DFT results

With r2SCAN on HSE06 geometries, we obtain for a carbon–silicon divacancy (V(C)–V(Si)) in 4H-SiC (#186) (4H polytype, charge +1, spin 3/2, on the hexagonal site of C and the hexagonal site of Si, about C3v symmetry, nucleus: Si with 4 C at 1.85 to 1.89 Å, 1.85 Å from the atom with the most spin, mean of 3 alike) (remark: a state with opposed spins is lower; not HSE06's ground state; the isotropic part lacks core polarization) an isotropic ²⁹Si hyperfine parameter A_iso of 10.5 MHz and an anisotropic part b of the silicon-29 hyperfine interaction (where A∥ = a + 2b) of 0.09 MHz.
With r2SCAN on HSE06 geometries, we obtain for As on Si's site next to interstitial C in diamond cubic Si (Fd-3m) (charge 0, spin 1/2, about Cs symmetry, nucleus: Si with 4 Si at 2.32 to 2.36 Å, 3.32 Å from the atom with the most spin, mean of 2 alike) (remark: sensitive to the k-mesh; the isotropic part lacks core polarization) an isotropic ²⁹Si hyperfine parameter A_iso of -30.7 MHz and an anisotropic part b of the silicon-29 hyperfine interaction (where A∥ = a + 2b) of -4.72 MHz.